Simulation summary

## (101) surface of α-cristobalite SiO2 with 4.9 Q³ silanols per nm², reaction Si-O-H* + InMe3 → Si-O-InMe2* + CH4 (next cycle's ligand exchange; following O-H* + SiCl4 → O-SiCl3* + HCl and then O-SiCl3* + H2O → O-SiCl2(OH)* + HCl and then O-SiCl2(OH)* + H2O → O-SiCl(OH)2* + HCl and then O-SiCl(OH)2* + H2O → O-Si(OH)3* + HCl; the grafted Si is bonded to one O of the surface), 1.63 nm² surface cell
HSE06-D3(BJ)//r2SCAN+rVV10 with a ωB97M-V cluster correction results
remark: not checked against measurements
binding energy of the reactant to the surface (negative if bound): -0.94 eV
E(separated products) − E(separated reactants): -1.55 eV
net energy change for adsorption plus surface reaction, starting from separated reactants and excluding product desorption: -1.71 eV
desorption energy of the gaseous byproduct: 0.16 eV

## otherwise H-saturated Si(001)(2×1) containing SB steps without rebonding, reaction SbH3(g) → SbH2* + H* (dissociative adsorption) at two neighbouring atoms of a step's edge (bare Si and bare Si), surface cell area 4.73 nm²
rev-vdW-DF2//r2SCAN+rVV10 results
remark: not checked against measurements; a structure isn't fully relaxed; its electronic state is in doubt
E_ads of the unreacted molecule (negative = bound): -0.38 eV

## fluorinated α-Al2O3(0001), θ(F) = 15.3 nm⁻², ligand transfer F* + BI3 → I* + BFI2, which hands I to a top Al atom (originally bonded to 3 O and 3 F), surface unit cell of 1.37 nm²
HSE06-D3(BJ)//r2SCAN+rVV10 results
remark: not checked against measurements
adsorption energy E_ads prior to reaction, with negative values for exothermic adsorption: -0.64 eV
reaction energy from the separated reactants to the separated products, in the surface's lowest form found: 0.88 eV

## β-Si3N4(10-10) slab capped with 4.5 NH2/nm² and 4.5 NH/nm², etch step (*N)3Si(NH2) + HF(g) → (*N)2SiF(NH2) + *NH (HF breaking the Si-N back bond), 1.32 nm² supercell
RPBE//r2SCAN+rVV10 results
remark: not checked against measurements
adsorption energy ΔE_ads of the unreacted species (more negative = more strongly bound): -0.50 eV
E_rxn (product minus isolated reactants): -0.17 eV
reaction energy from separated reactants to product at the most favorable site found: -0.45 eV

## Ge(111) whose top-layer Ge atoms each carry one H, etch step (*Ge)GeI3 + I(g) → *Ge• + GeI4(g) (I• breaking the last Ge-Ge back bond), surface unit cell of 1.25 nm²
HSE06-D3(BJ)//r2SCAN+rVV10 results
remark: not checked against measurements; without the halogen atom's spin-orbit coupling
adsorption energy E_ads prior to reaction, with negative values for exothermic adsorption: -0.63 eV
overall reaction energy at the most favorable site found, separated reactants to separated products: 0.37 eV